| Formula | Space group | Case | Method | Remark | Result |
|---|---|---|---|---|---|
| AuTe2Cl | Cmcm | r2SCAN structure, axes a < c < b | DFT-PBEsol | without dispersion, so weakly bound layers or chains may lie too far apart; its Fermi surface is small, so slight doping could change this greatly | ρ₀λ product along a (constant mean free path approximation) 100 ×10⁻¹⁶ Ω m²; resistivity–mean free path product for transport along b, constant-λ approximation 3080 ×10⁻¹⁶ Ω m²; ρ₀λ product along c (constant mean free path approximation) 118 ×10⁻¹⁶ Ω m²; ρλ (constant λ, from direction-averaged σ) 160 ×10⁻¹⁶ Ω m² |
| Heusler Ni2ZnGe | - | - | hybrid DFT (HSE06) | not checked against measurements | ρ₀λ figure of merit in the constant-mean-free-path approximation 7.19 ×10⁻¹⁶ Ω m² |
| PtIn | #12 | r2SCAN-relaxed structure, b < c < a | DFT (r2SCAN) | - | ρλ (constant λ, from direction-averaged σ) 15.5 ×10⁻¹⁶ Ω m² |
| filled skutterudite LaRu4Sb12 | - | r2SCAN-relaxed structure | LAK | - | ρ₀λ figure of merit in the constant-mean-free-path approximation 38.0 ×10⁻¹⁶ Ω m² |